Calculations on a Br atom (bonded to 3 Y of the surface) of reacted HBr (split into Br (on Y) and H (on O)) on C-type (bixbyite) Y₂O₃(111) without adsorbates (θ = 0.52 nm⁻²) with HSE06 ΔSCF on r2SCAN+rVV10 geometries (remark: its lab check passed, but had no case like this; other products may be lower) yield an E_B(Br 3d5/2) (adsorbate-free surface E_vac = 0, calibrated to one experimental line) of 73.74 eV.
With PBEsol ΔSCF on r2SCAN+rVV10 geometries, we obtain for a Br atom (in BrH2Si; bonded to Si, and to Cu of the surface) of reacted SiH2Br2 (split into BrH2Si (on Cu) and Br (on Cu)) on bare Cu(111) (coverage 1.14 per nm²) (remark: its lab check passed, but had no case like this; other products may be lower) a Br 3d5/2 BE (vs. E_F, one-point calibration to experiment) of 69.10 eV.
With r2SCAN ΔSCF on r2SCAN+rVV10 geometries, we obtain for a Br atom (in Br2Sn; bonded to Sn; one of 2 alike) of the adsorbed product of the step O-H* + O-SnBr3* → (O)2SnBr2* + HBr (earlier: SnBr4 binds at O-H and loses Br as HBr) on amorphous SiO2 with 4.1 OH per nm² (coverage 0.69 per nm²) (remark: its lab check passed, but had no case like this; one small patch, and a learned potential made the glass; the surface is metastable, as it has a lower form; the product may have lower forms) an E_B(Br 3d5/2) (adsorbate-free surface E_vac = 0, calibrated to one experimental line) of 76.25 eV.
Calculations on a Br atom (in Br3Si; bonded to Si, and to Hf of the surface; one of 2 alike) of reacted SiBr4 (split into Br3Si (on Hf and O) and Br (on Hf)) on hydroxylated (1̄11) face of monoclinic-phase HfO₂ bearing 2.3 terminal and 2.3 bridging OH groups per square nanometer (θ = 0.76 nm⁻²) with HSE06 ΔSCF on r2SCAN+rVV10 geometries (remark: its lab check passed, but had no case like this; other products may be lower) yield an E_B(Br 3d5/2) (adsorbate-free surface E_vac = 0, calibrated to one experimental line) of 74.74 eV.
Calculations on a Br atom (bonded to Ti; one of 2 alike) of intact adsorbed TiBr4 on CoSi₂(111) without adsorbates, its outer trilayer consisting of one Co plane between two Si planes (θ = 0.91 nm⁻²) with r2SCAN ΔSCF on r2SCAN+rVV10 geometries (remark: its lab check passed, but had no case like this; partly dissociated, with a bond stretched by over 18%; at best metastable, as a reacted form is lower) yield a Br 3d5/2 BE (vs. E_F, one-point calibration to experiment) of 68.55 eV.